Computed values

hexagonal CaMnS₃ in P6₃mc | PBE (remark: doubtful) | density of states N(E) averaged over approximately EF ± 0.2 eV 0.172 states/eV per atom | DOS spin polarization near EF -44.53 %
InAuS in Cmme | BLYP | density of states N(E) averaged over approximately EF ± 0.2 eV 0.171 states/eV per atom
Hg2SSe in P4/mmm | LDA | density of states N(E) averaged over approximately EF ± 0.2 eV 0.485 states/eV per atom | ⟨vF⟩ 6.230 10⁵ m/s
rhombohedral Mn₂PI in R-3m | AM05 (remark: not the ground state) | density of states N(E) averaged over approximately EF ± 0.2 eV 0.759 states/eV per atom | ⟨vF⟩ 2.349 10⁵ m/s | DOS spin polarization near EF -32.84 % | max. atomic spin moment ms 2.649 μB
monoclinic IrPt₃Si₄ in Pm, (010) in-plane biaxial strain of -1.2% | r²SCAN | density of states N(E) averaged over approximately EF ± 0.2 eV 0.211 states/eV per atom | energy relative to the unstrained structure 3.699 meV atom⁻¹ | ⟨σ∥⟩ (tension positive) -3.454 GPa
cubic MnAu in Pm-3m | PBE (remark: not the ground state) | density of states N(E) averaged over approximately EF ± 0.2 eV 0.636 states/eV per atom | ⟨vF⟩ 5.959 10⁵ m/s | DOS spin polarization near EF -51.09 % | max. atomic spin moment ms 3.728 μB; vs lab value: MnAu (distorted CsCl type, P4/mmm): ordered moment 3.5 μB (for Mn)
trigonal WTiS₃Se in P3m1, in the WZrS₃Se lattice | r²SCAN | density of states N(E) averaged over approximately EF ± 0.2 eV 0.325 states/eV per atom
IrAgCd4Ga2 in R3m | r²SCAN | density of states N(E) averaged over approximately EF ± 0.2 eV 0.376 states/eV per atom
Zr2CSi in R-3m | r²SCAN | density of states N(E) averaged over approximately EF ± 0.2 eV 0.321 states/eV per atom | ⟨vF⟩ 6.228 10⁵ m/s
tetragonal ordered GaAs₀.₅Sb₀.₅ in P-4m2, pressurized to 2 GPa | WC | density of states N(E) averaged over approximately EF ± 0.2 eV 0.388 states/eV per atom
monoclinic MnAsTe₃ in C2/m | vdW-DF-C09 | density of states N(E) averaged over approximately EF ± 0.2 eV 0.490 states/eV per atom | max. atomic spin moment ms 2.710 μB
orthorhombic Si₃CGe₂ in Imm2, -1% [010] uniaxial strain | PBE | density of states N(E) averaged over approximately EF ± 0.2 eV 0.082 states/eV per atom | energy relative to the unstrained structure 1.131 meV atom⁻¹ | longitudinal stress in uniaxial tension (+) or compression (−) -1.989 GPa
ZrMoN2 in P3m1, on the lattice of TiMoN2 | PBEsol | density of states N(E) averaged over approximately EF ± 0.2 eV 0.473 states/eV per atom | ⟨vF⟩ 2.520 10⁵ m/s
rhombohedral SnAs in R3m, in the BiAs lattice | PBEsol | density of states N(E) averaged over approximately EF ± 0.2 eV 0.447 states/eV per atom | ⟨vF⟩ 10.64 10⁵ m/s
monoclinic Ta₂TiVC₄ in P2/m | PBE | density of states N(E) averaged over approximately EF ± 0.2 eV 0.399 states/eV per atom
monoclinic ordered In₂S₁.₅Te₁.₅ in C2/m, pressurized to 3 GPa | r²SCAN+D3(BJ) | density of states N(E) averaged over approximately EF ± 0.2 eV 0.135 states/eV per atom
monoclinic Hf₂TiNiSi₄ in Pm | LAK | density of states N(E) averaged over approximately EF ± 0.2 eV 0.463 states/eV per atom
HfZr3Si4 in Pm, +3.6% shear strain between [100] and [010] | optB88-vdW | density of states N(E) averaged over approximately EF ± 0.2 eV 0.256 states/eV per atom
hexagonal ScTe in P6₃/mmc, +3% axial strain along [0001] at fixed cross-section | r²SCAN (remark: doubtful: the average over energy may be far from the value at the Fermi level itself, and can even change the other way) | density of states N(E) averaged over approximately EF ± 0.2 eV 0.668 states/eV per atom
hexagonal Cd₂AsI in P-6m2 | LDA | density of states N(E) averaged over approximately EF ± 0.2 eV 0.253 states/eV per atom | ⟨vF⟩ 5.349 10⁵ m/s
orthorhombic PtNiGeSi in Pmn2₁ | r²SCAN | density of states N(E) averaged over approximately EF ± 0.2 eV 0.262 states/eV per atom
hexagonal LuSi₂ | r²SCAN | density of states N(E) averaged over approximately EF ± 0.2 eV 0.541 states/eV per atom | ⟨vF⟩ 7.386 10⁵ m/s
tetragonal Ti₂Nb₂Co₅Ni in P4/mmm, +1.5% [110] uniaxial strain | LDA | density of states N(E) averaged over approximately EF ± 0.2 eV 1.399 states/eV per atom | DOS spin polarization near EF 0.50 % | max. atomic spin moment ms 0.551 μB
orthorhombic WPt in Pmma | LDA | density of states N(E) averaged over approximately EF ± 0.2 eV 0.649 states/eV per atom | ⟨vF⟩ 4.008 10⁵ m/s